{"compound": "gas-phase DEA process e⁻ + Al(NH2) → Al + NH2⁻", "method": "CCSD(T)//ωB97X-D3(BJ)", "remark": "not checked against measurements", "thermochemical threshold energy at 0 K [eV]": 3.64}
{"compound": "the gas-phase ion-pair formation e⁻ + ZrF(OH) → ZrF⁺ + OH⁻ + e⁻", "method": "r2SCAN-D4//ωB97X-D3(BJ)", "remark": "not checked against measurements; a ground state's spin is unsure", "thermochemical threshold energy at 0 K [eV]": 10.59}
{"compound": "gas-phase ion-pair formation e⁻ + Ir(allyl)(CO)3 → Ir(CO)3⁻ + allyl⁺ + e⁻", "method": "PBE0-D3(BJ)//ωB97X-D3(BJ)", "remark": "not checked against measurements", "thermochemical threshold energy at 0 K [eV]": 8.39}
{"compound": "the gas-phase dissociative ionization e⁻ + Rh(Me-amd)2 → Rh(Me-amd)⁺ + Me-amd + 2 e⁻", "system": "Me-amd: N,N'-dimethylacetamidinato", "method": "PBE0-D3(BJ)//ωB97X-D3(BJ)", "remark": "not checked against measurements", "thermochemical threshold energy at 0 K [eV]": 10.12}
{"compound": "the gas-phase dissociative ionization e⁻ + SnF(dmamp) → SnF⁺ + dmamp + 2 e⁻", "system": "dmamp: 1-dimethylamino-2-methyl-2-propoxo", "method": "ωB97M-V//ωB97X-D3(BJ)", "remark": "not checked against measurements", "thermochemical threshold energy at 0 K [eV]": 11.56}
{"compound": "gas-phase ion-pair formation e⁻ + AlMe2(dmae) → AlMe(dmae)⁺ + CH3⁻ + e⁻", "system": "dmae: 2-dimethylaminoethoxo", "method": "B2GP-PLYP-D3(BJ)//ωB97X-D3(BJ)", "remark": "not checked against measurements", "thermochemical threshold energy at 0 K [eV]": 8.50}
{"compound": "gas-phase electron-impact dissociative ionization Si(SiCl3)Cl + e⁻ → SiCl3⁺ + SiCl + 2e⁻", "method": "PBE0-D3(BJ)//ωB97X-D3(BJ)", "remark": "not checked against measurements", "thermochemical threshold energy at 0 K [eV]": 10.44}
{"compound": "the gas-phase dissociative electron attachment e⁻ + GaH3(OH2) → GaH2(OH2)⁻ (as loosely held pieces) + H", "method": "CCSD(T)//ωB97X-D3(BJ)", "remark": "not checked against measurements", "thermochemical threshold energy at 0 K [eV]": 2.21}
{"compound": "gas-phase dissociative electron attachment e⁻ + SiH(OMe)2 → Si(OMe)2 + H⁻", "method": "ωB97M-V//ωB97X-D3(BJ)", "remark": "not checked against measurements", "thermochemical threshold energy at 0 K [eV]": 0.79}
{"compound": "the gas-phase dissociative electron attachment e⁻ + Ta(CF3)Cl4 → TaCl4⁻ + CF3", "method": "r2SCAN-D4//ωB97X-D3(BJ)", "remark": "not checked against measurements; a ground state's spin is unsure", "thermochemical threshold energy at 0 K [eV]": 0.41}
{"compound": "PbCl⁺ + O + 2e⁻ channel in electron ionization of gaseous PbOCl", "method": "ωB97M-V//ωB97X-D3(BJ)", "remark": "not checked against measurements", "thermochemical threshold energy at 0 K [eV]": 10.06}
{"compound": "gas-phase ion-pair formation e⁻ + CuCp(PMe3) → CuCp⁻ + PMe3⁺ + e⁻", "method": "PBE0-D3(BJ)//ωB97X-D3(BJ)", "remark": "not checked against measurements; a structure keeps a stray imaginary mode", "thermochemical threshold energy at 0 K [eV]": 9.01}